Simulation summary

Au4Cu4Ge (No. 139) / PET-MAD-S 1.6 (machine-learned potential) / compression modulus: 125 GPa
Nb8Ni3Pt (No. 107) / r2SCAN meta-GGA / compression modulus: 194 GPa
CaFeCoC2 (No. 119) / HISS / compression modulus: 151 GPa
Y8C3N (No. 166) / PET-MAD-S 1.6 (machine-learned potential) / compression modulus: 52 GPa
Zr5GaCdIn (Ima2) / PET-OMat-S (machine-learned potential) / compression modulus: 96 GPa
Hf4Pt4AlInSb2 (No. 82) / r2SCAN meta-GGA / compression modulus: 152 GPa
Zn2CdO3 (No. 36) / r2SCAN meta-GGA / compression modulus: 135 GPa
RhCu2Al3 (No. 164) / DFT (PBEsol) / compression modulus: 159 GPa
Ti5Cr3N8 (P4mm) / MACE-MPA-0 (machine-learned potential) / compression modulus: 213 GPa
Zn4STe3 (I-42m) / DFT (PBEsol) / compression modulus: 57 GPa
Ca2Ru2BC (P4mm) / DFT (PBEsol) / compression modulus: 35 GPa
CoIn5 (No. 140) / DFT (PBEsol) / compression modulus: 69 GPa
Ni4Zn3Ge (No. 139) / DFT (PBEsol) / compression modulus: 174 GPa
Fe7Co2 (P-3m1) / PET-OMat-S (machine-learned potential) / compression modulus: 172 GPa
BeZn3Te3S (No. 160) / r2SCAN meta-GGA / compression modulus: 58 GPa
Ba4PbAt4 (C2/m) / PET-MAD-S 1.6 (machine-learned potential) / compression modulus: 10 GPa
TiRhZn (No. 164) / PET-MAD-S 1.6 (machine-learned potential) / compression modulus: 157 GPa
MnCr3Pt12 (No. 229) / r2SCAN meta-GGA / compression modulus: 236 GPa
δ-TiN / SevenNet-l3i5 (machine-learned potential) / compression modulus: 290 GPa; vs experiment: bulk modulus = 288 GPa (rock salt (B1))
Hf2Au2In (P42/mnm) / DFT (PBEsol) / compression modulus: 148 GPa
ordered AlP0.5Sb0.5 (No. 31) / PET-OMAD-S (machine-learned potential) / compression modulus: 64 GPa
CsKZn2As2 (P-3m1) / DFT (PBEsol) / compression modulus: 34 GPa
TaIrRhZn (No. 119) / HSE06 hybrid DFT / compression modulus: 258 GPa
chalcopyrite AgGaS2 (I-42d) / DFT (PBEsol) / compression modulus: 73 GPa; vs experiment: bulk modulus = 67 GPa (chalcopyrite)